Computed values

At the ωB97M-V//ωB97X-D3(BJ) level, formation of the F⁺ fragment ion from gaseous AsF2Br⁺ by neutral loss of AsFBr (remark: not checked against measurements) shows a ΔE_diss(0 K) of 11.06 eV.